Computed values

1. Au3Be4Cd [R3]: PBE+D3(BJ) DOS within ~0.4 eV of EF 0.186 states/eV per atom
2. YB6 [Pm-3m], C_B, 8.33% C-doped: PBEsol DOS within ~0.4 eV of EF 0.168 states/eV per atom
3. Ru2ThGe2 [I4/mmm]: r2SCAN DOS within ~0.4 eV of EF 0.433 states/eV per atom
4. Ca3VCAs2 [P-6m2], neutral As vacancy, 28-atom cell: r2SCAN DOS within ~0.4 eV of EF 0.491 states/eV per atom, spin polarization near EF 32.74 %, total magnetic moment per cell 8.382 μ_B, maximum local spin moment 1.802 μ_B